[PBE] fergusonite lanthanum orthoniobate, neutral interstitial Nb, supercell of 24 atoms: total spin moment ms of the cell = 1 Bohr magnetons, max. atomic spin moment ms = 0.346 Bohr magnetons
[PBE] WSeTe, Cl on the Te site in a sheet, on 1 of 12 sublattice sites (remark: doubtful): total spin moment ms of the cell = 0.488 Bohr magnetons, max. atomic spin moment ms = 0.054 Bohr magnetons
[PBE] Li2PdO2 (space group Immm), N substituting for O, 10% N: total spin moment ms of the cell = 1 Bohr magnetons, max. atomic spin moment ms = 0.373 Bohr magnetons
[PBE+D3] Sr2H3I (space group P-3m1, No. 164), Te on the I site, on 1 of 4 sublattice sites (remark: doubtful): total spin moment ms of the cell = 0.331 Bohr magnetons, max. atomic spin moment ms = 0.054 Bohr magnetons
[PBE] ordered Sc0.4In0.2Al0.4N (space group R-3m, No. 166), neutral In vacancy, supercell of 40 atoms (remark: doubtful: the moment doesn't fit the electron count, so bands are partly filled on this k-mesh): total spin moment ms of the cell = 1.21 Bohr magnetons, max. atomic spin moment ms = 0.142 Bohr magnetons
[WC] AlInO3 (space group R32, No. 155), neutral Al vacancy, supercell of 40 atoms: total spin moment ms of the cell = 3 Bohr magnetons, max. atomic spin moment ms = 0.324 Bohr magnetons
[PBEsol] ordered Ba0.75Sr0.25S (space group Pm-3m, No. 221), neutral Sr vacancy, supercell of 32 atoms (remark: doubtful: the moment doesn't fit the electron count, so bands are partly filled on this k-mesh): total spin moment ms of the cell = 1.24 Bohr magnetons, max. atomic spin moment ms = 0.080 Bohr magnetons
[PBEsol] ordered CsI0.5Br0.5 (space group I4/mmm, No. 139), S on the Br site, biaxial ε∥ = -0.8% on (001), doping level 1/8: total spin moment ms of the cell = 1 Bohr magnetons, max. atomic spin moment ms = 0.412 Bohr magnetons
[PBEsol] Sc2O3 (space group C2/m), F substituting for O (4-fold site), 1 in 18 (remark: doubtful): total spin moment ms of the cell = 0.185 Bohr magnetons, max. atomic spin moment ms = 0.016 Bohr magnetons
[PBE] AlGa2In3P6 (space group P3m1, No. 156), neutral P vacancy (site 5 of 6), supercell of 36 atoms (remark: doubtful: the moment doesn't fit the electron count, so bands are partly filled on this k-mesh): total spin moment ms of the cell = 0.863 Bohr magnetons, max. atomic spin moment ms = 0.211 Bohr magnetons
[PBEsol+D3(BJ)] rubidium chloride (space group Cmmm, No. 65), Ba on the Rb site, biaxial ε∥ = -1.2% on (110), 25% Ba (remark: doubtful): total spin moment ms of the cell = 0.313 Bohr magnetons, max. atomic spin moment ms = 0.241 Bohr magnetons
[PBE] ordered Sc0.6In0.2Al0.2N (space group Imm2, No. 44), neutral Sc vacancy (site 3 of 3), supercell of 30 atoms (remark: doubtful): total spin moment ms of the cell = 0.243 Bohr magnetons, max. atomic spin moment ms = 0.061 Bohr magnetons